DFT results

clean GaN(10-10) surface, neutral Zn atom on Ga's site, 1.32 nm² cell / r2SCAN+rVV10 (remark: this method missed its lab check; a carrier lies partly on the slab's underside) / ΔE_seg from layer 6 to the surface layer, negative when the atom prefers the surface layer: -1.13 eV / ΔE_seg(L6→L2), negative for favourable segregation: 0.03 eV / total-energy difference E_3rd layer − E_6th layer: -0.32 eV / ΔE_seg (L6 → L4), <0 favourable: -0.06 eV
adsorbate-free GaN(10-10) at an in-plane lattice strain of +3.0%, neutral In atom on Ga's site, 1.40 nm² cell / RPBE//r2SCAN+rVV10 (remark: r2SCAN+rVV10 missed its lab check) / ΔE_seg from layer 6 to the surface layer, negative when the atom prefers the surface layer: -0.20 eV / ΔE_seg(L6→L2), negative for favourable segregation: -0.02 eV / total-energy difference E_3rd layer − E_6th layer: -0.13 eV / ΔE_seg (L6 → L4), <0 favourable: -0.01 eV
clean AlN(10-10) surface, neutral Zn atom on Al's site, 1.23 nm² cell / HSE06-D3(BJ)//r2SCAN+rVV10 (remark: r2SCAN+rVV10 missed its lab check; a carrier lies partly on the slab's underside) / ΔE_seg from layer 6 to the surface layer, negative when the atom prefers the surface layer: -2.03 eV / ΔE_seg(L6→L2), negative for favourable segregation: -0.23 eV / ΔE_seg (L6 → L4), <0 favourable: -0.43 eV
Cl-covered Si(110), neutral Sn atom on Si's site, 1.25 nm² cell / r2SCAN+rVV10 (remark: this method missed its lab check; includes the strain of a crowded layer) / ΔE_seg from layer 6 to the surface layer, negative when the atom prefers the surface layer: 0.18 eV / ΔE_seg(L6→L2), negative for favourable segregation: -0.05 eV / total-energy difference E_3rd layer − E_6th layer: -0.05 eV / ΔE_seg (L6 → L4), <0 favourable: -0.04 eV
clean (2×4)-reconstructed (001) surface of InP with mixed dimers, neutral Mg atom on In's site, 2.77 nm² cell / HSE06-D3(BJ)//r2SCAN+rVV10 (remark: r2SCAN+rVV10 missed its lab check) / ΔE_seg from layer 6 to the surface layer, negative when the atom prefers the surface layer: 0.26 eV / segregation energy from the sixth atomic layer to the second atomic layer (a fourfold site next to one cation) (negative if favourable): -0.09 eV / segregation energy from the sixth atomic layer to the second atomic layer (a fourfold site next to two cations) (negative if favourable): 0.03 eV / segregation energy from the sixth atomic layer to the second atomic layer (a threefold site next to one cation) (negative if favourable): -0.17 eV / ΔE_seg (L6 → L4), <0 favourable: -0.26 eV
clean AlN(10-10) surface, neutral C atom on N's site, 1.23 nm² cell / HSE06-D3(BJ)//r2SCAN+rVV10 (remark: r2SCAN+rVV10 missed its lab check) / ΔE_seg from layer 6 to the surface layer, negative when the atom prefers the surface layer: -0.99 eV / ΔE_seg(L6→L2), negative for favourable segregation: -0.44 eV / total-energy difference E_3rd layer − E_6th layer: -0.30 eV / ΔE_seg (L6 → L4), <0 favourable: -0.09 eV
clean GaN(10-10) surface, neutral Sn atom on Ga's site, 1.32 nm² cell / r2SCAN+rVV10 (remark: this method missed its lab check; the reference has a trapped carrier, so it depends on that one's depth) / ΔE_seg from layer 6 to the surface layer, negative when the atom prefers the surface layer: -1.83 eV / ΔE_seg(L6→L2), negative for favourable segregation: -0.82 eV / total-energy difference E_3rd layer − E_6th layer: -0.32 eV / ΔE_seg (L6 → L4), <0 favourable: -0.28 eV
clean GaN(10-10), strained by −3.0% in its plane, neutral Si atom on Ga's site, 1.24 nm² cell / rev-vdW-DF2//r2SCAN+rVV10 (remark: r2SCAN+rVV10 missed its lab check; includes a rearrangement of the surface; the reference has a trapped carrier, so it depends on that one's depth) / ΔE_seg from layer 6 to the surface layer, negative when the atom prefers the surface layer: -0.04 eV / ΔE_seg(L6→L2), negative for favourable segregation: -1.14 eV / ΔE_seg (L6 → L4), <0 favourable: -0.33 eV
clean AlN(10-10) surface, neutral Mg atom on Al's site, 1.23 nm² cell / r2SCAN+rVV10 (remark: this method missed its lab check; a carrier lies partly on the slab's underside; may include the trapping of the dopant's carrier) / ΔE_seg from layer 6 to the surface layer, negative when the atom prefers the surface layer: -1.77 eV / ΔE_seg(L6→L2), negative for favourable segregation: -0.05 eV / total-energy difference E_3rd layer − E_6th layer: -0.50 eV / ΔE_seg (L6 → L4), <0 favourable: -0.25 eV
clean GaAs(110), neutral P atom on As's site, 1.35 nm² cell / HSE06-D3(BJ)//r2SCAN+rVV10 (remark: r2SCAN+rVV10 missed its lab check) / ΔE_seg from layer 6 to the surface layer, negative when the atom prefers the surface layer: 0.17 eV / ΔE_seg(L6→L2), negative for favourable segregation: -0.01 eV / total-energy difference E_3rd layer − E_6th layer: 0.03 eV / ΔE_seg (L6 → L4), <0 favourable: 0.00 eV
Ge(110) surface with Cl termination, neutral B atom on Ge's site, 1.36 nm² cell / RPBE//r2SCAN+rVV10 (remark: r2SCAN+rVV10 missed its lab check; includes the strain of a crowded layer) / ΔE_seg from layer 6 to the surface layer, negative when the atom prefers the surface layer: -0.54 eV / ΔE_seg(L6→L2), negative for favourable segregation: -0.25 eV / total-energy difference E_3rd layer − E_6th layer: -0.09 eV / ΔE_seg (L6 → L4), <0 favourable: -0.07 eV / segregation energy from the sixth atomic layer to the top atomic layer, with that site's Cl gone to the gas as ½ Cl2 (negative if favourable): 0.65 eV
clean AlAs(110) surface, neutral C atom on As's site, 1.36 nm² cell / rev-vdW-DF2//r2SCAN+rVV10 (remark: r2SCAN+rVV10 missed its lab check; may include the trapping of the dopant's carrier) / ΔE_seg from layer 6 to the surface layer, negative when the atom prefers the surface layer: 0.32 eV / ΔE_seg(L6→L2), negative for favourable segregation: -0.12 eV / total-energy difference E_3rd layer − E_6th layer: 0.20 eV / ΔE_seg (L6 → L4), <0 favourable: -0.03 eV
clean GaAs(110), neutral Al atom on Ga's site, 1.35 nm² cell / r2SCAN+rVV10 (remark: this method missed its lab check) / ΔE_seg from layer 6 to the surface layer, negative when the atom prefers the surface layer: 0.20 eV / ΔE_seg(L6→L2), negative for favourable segregation: -0.03 eV / total-energy difference E_3rd layer − E_6th layer: 0.01 eV / ΔE_seg (L6 → L4), <0 favourable: 0.00 eV
H-covered Ge(110), neutral Al atom on Ge's site, 1.36 nm² cell / HSE06-D3(BJ)//r2SCAN+rVV10 (remark: r2SCAN+rVV10 missed its lab check) / ΔE_seg from layer 6 to the surface layer, negative when the atom prefers the surface layer: 0.20 eV / ΔE_seg(L6→L2), negative for favourable segregation: 0.07 eV / total-energy difference E_3rd layer − E_6th layer: 0.03 eV / ΔE_seg (L6 → L4), <0 favourable: 0.00 eV / segregation energy from the sixth atomic layer to the top atomic layer, with that site's H gone to the gas as ½ H2 (negative if favourable): 0.03 eV
adsorbate-free GaN(10-10) at an in-plane lattice strain of −3.0%, neutral O atom on N's site, 1.24 nm² cell / HSE06-D3(BJ)//r2SCAN+rVV10 (remark: r2SCAN+rVV10 missed its lab check; the reference has a trapped carrier, so it depends on that one's depth) / ΔE_seg from layer 6 to the surface layer, negative when the atom prefers the surface layer: -2.06 eV / ΔE_seg (L6 → L4), <0 favourable: -0.24 eV
clean (2×4)-reconstructed (001) surface of GaP with mixed dimers, neutral Zn atom on Ga's site, 2.36 nm² cell / RPBE//r2SCAN+rVV10 (remark: r2SCAN+rVV10 missed its lab check) / ΔE_seg from layer 6 to the surface layer, negative when the atom prefers the surface layer: 0.10 eV / segregation energy from the sixth atomic layer to the second atomic layer (a fourfold site next to one cation) (negative if favourable): -0.05 eV / segregation energy from the sixth atomic layer to the second atomic layer (a fourfold site next to two cations) (negative if favourable): -0.12 eV / segregation energy from the sixth atomic layer to the second atomic layer (a threefold site next to one cation) (negative if favourable): -0.39 eV / ΔE_seg (L6 → L4), <0 favourable: -0.19 eV
Si(110) surface with Cl termination, neutral Ge atom on Si's site, 1.25 nm² cell / r2SCAN+rVV10 (remark: this method missed its lab check; includes the strain of a crowded layer) / ΔE_seg from layer 6 to the surface layer, negative when the atom prefers the surface layer: 0.35 eV / ΔE_seg(L6→L2), negative for favourable segregation: -0.02 eV / total-energy difference E_3rd layer − E_6th layer: 0.01 eV / ΔE_seg (L6 → L4), <0 favourable: 0.00 eV
clean GaN(10-10), neutral S atom on N's site, 1.32 nm² cell / RPBE//r2SCAN+rVV10 (remark: r2SCAN+rVV10 missed its lab check; the reference has a trapped carrier, so it depends on that one's depth) / ΔE_seg from layer 6 to the surface layer, negative when the atom prefers the surface layer: -2.69 eV / ΔE_seg(L6→L2), negative for favourable segregation: -0.77 eV / total-energy difference E_3rd layer − E_6th layer: -0.77 eV / ΔE_seg (L6 → L4), <0 favourable: -0.20 eV
clean GaN(10-10), neutral Ca atom on Ga's site, 1.32 nm² cell / rev-vdW-DF2//r2SCAN+rVV10 (remark: r2SCAN+rVV10 missed its lab check; includes a rearrangement of the surface) / ΔE_seg from layer 6 to the surface layer, negative when the atom prefers the surface layer: -2.48 eV
clean GaAs(110), neutral C atom on As's site, 1.35 nm² cell / r2SCAN+rVV10 (remark: this method missed its lab check) / ΔE_seg from layer 6 to the surface layer, negative when the atom prefers the surface layer: 0.14 eV / ΔE_seg(L6→L2), negative for favourable segregation: -0.15 eV / total-energy difference E_3rd layer − E_6th layer: 0.10 eV / ΔE_seg (L6 → L4), <0 favourable: -0.04 eV
Si(110) surface with H termination, neutral Pb atom on Si's site, 1.25 nm² cell / ωB97M-V//r2SCAN+rVV10 (remark: r2SCAN+rVV10 missed its lab check) / ΔE_seg from layer 6 to the surface layer, negative when the atom prefers the surface layer: 0.14 eV / ΔE_seg(L6→L2), negative for favourable segregation: -0.14 eV / total-energy difference E_3rd layer − E_6th layer: -0.04 eV / ΔE_seg (L6 → L4), <0 favourable: -0.02 eV
clean (2×4)-reconstructed (001) surface of InP with mixed dimers, neutral Al atom on In's site, 2.77 nm² cell / RPBE//r2SCAN+rVV10 (remark: r2SCAN+rVV10 missed its lab check) / ΔE_seg from layer 6 to the surface layer, negative when the atom prefers the surface layer: 0.99 eV / segregation energy from the sixth atomic layer to the second atomic layer (a fourfold site next to one cation) (negative if favourable): 0.29 eV / segregation energy from the sixth atomic layer to the second atomic layer (a fourfold site next to two cations) (negative if favourable): 0.64 eV / segregation energy from the sixth atomic layer to the second atomic layer (a threefold site next to one cation) (negative if favourable): 0.66 eV / ΔE_seg (L6 → L4), <0 favourable: -0.05 eV
H-covered Si(110), neutral Bi atom on Si's site, 1.25 nm² cell / HSE06-D3(BJ)//r2SCAN+rVV10 (remark: r2SCAN+rVV10 missed its lab check; its electronic state is in doubt) / ΔE_seg from layer 6 to the surface layer, negative when the atom prefers the surface layer: 0.25 eV / ΔE_seg(L6→L2), negative for favourable segregation: 0.09 eV / total-energy difference E_3rd layer − E_6th layer: 0.03 eV / ΔE_seg (L6 → L4), <0 favourable: -0.01 eV / segregation energy from the sixth atomic layer to the top atomic layer, with that site's H gone to the gas as ½ H2 (negative if favourable): -1.44 eV
Cl-covered Si(110), neutral P atom on Si's site, 1.25 nm² cell / rev-vdW-DF2//r2SCAN+rVV10 (remark: r2SCAN+rVV10 missed its lab check; includes the strain of a crowded layer) / ΔE_seg from layer 6 to the surface layer, negative when the atom prefers the surface layer: 0.27 eV / ΔE_seg(L6→L2), negative for favourable segregation: -0.10 eV / total-energy difference E_3rd layer − E_6th layer: -0.01 eV / ΔE_seg (L6 → L4), <0 favourable: -0.04 eV / segregation energy from the sixth atomic layer to the top atomic layer, with that site's Cl gone to the gas as ½ Cl2 (negative if favourable): 0.14 eV